DFT results

Formula & Space group & Case & Theory & Remark & Result \\
\hline
Li2RhO3 & C2/m & - & r2SCAN & - & ΔE for O$_{2}$ release 3.06 eV per molecule; first-step weight loss due to O$_{2}$ release 2.9 % \\
NaLa$_{2}$BiO$_{6}$ & P2$_{1}$/c, #14 & - & r2SCAN & the crystal is unstable & ΔE for O$_{2}$ release 1.44 eV per molecule \\
Fr2KMnO4 & P21/m & - & r²SCAN+U & - & ΔE for O$_{2}$ release 6.02 eV per molecule; first-step weight loss due to O$_{2}$ release 2.6 % \\
ilmenite NaBiO$_{3}$ & - & - & r²SCAN+rVV10 & - & ΔE for O$_{2}$ release 0.40 eV per molecule; first-step weight loss due to O$_{2}$ release 2.9 % \\
Ca$_{4}$EuO$_{5}$ & P4/nmm, #129 & species: O2 & r2SCAN & - & ΔE for O$_{2}$ release 12.12 eV per molecule; first-step weight loss due to O$_{2}$ release 4.1 % \\
Sr$_{2}$LaFe$_{3}$O$_{9}$ & P-3c1, #165 & - & r²SCAN+U & - & ΔE for O$_{2}$ release 1.47 eV per molecule; first-step weight loss due to O$_{2}$ release 1.9 % \\
Ba$_{2}$LuSbO$_{6}$ & Fm-3m, #225 & - & r2SCAN & - & ΔE for O$_{2}$ release 6.69 eV per molecule; first-step weight loss due to O$_{2}$ release 8.0 % \\
Na$_{4}$FeO$_{5}$ & P-1, #2 & - & r²SCAN+U & the crystal is unstable & ΔE for O$_{2}$ release -0.19 eV per molecule \\
Cs2O2 & Immm & - & r2SCAN & - & ΔE for O$_{2}$ release 2.46 eV per molecule; first-step weight loss due to O$_{2}$ release 5.4 % \\
Rb$_{3}$Ag$_{2}$O$_{4}$ & Cmcm, #63 & - & r2SCAN & - & ΔE for O$_{2}$ release 1.23 eV per molecule; first-step weight loss due to O$_{2}$ release 3.0 % \\
scheelite-type KIO$_{4}$ & - & - & r2SCAN & the crystal is unstable & ΔE for O$_{2}$ release -0.88 eV per molecule \\
Tl$_{2}$Ba$_{2}$O$_{5}$ & Ima2, #46 & - & r2SCAN & - & ΔE for O$_{2}$ release 2.79 eV per molecule; first-step weight loss due to O$_{2}$ release 4.2 % \\
LaAg$_{2}$O$_{4}$ & I4$_{1}$/a, #88 & - & r2SCAN & - & ΔE for O$_{2}$ release 0.74 eV per molecule; first-step weight loss due to O$_{2}$ release 5.7 % \\
NaSr$_{2}$IO$_{6}$ & P2$_{1}$/c, #14 & - & r2SCAN & - & ΔE for O$_{2}$ release 2.65 eV per molecule; first-step weight loss due to O$_{2}$ release 15.2 % \\
Ba$_{2}$RhNbO$_{6}$ & Fm-3m, #225 & - & r2SCAN & - & ΔE for O$_{2}$ release 4.20 eV per molecule; first-step weight loss due to O$_{2}$ release 4.2 % \\
LaAgO$_{3}$ & Pbcm, #57 & - & r2SCAN & - & ΔE for O$_{2}$ release 0.68 eV per molecule; first-step weight loss due to O$_{2}$ release 1.8 % \\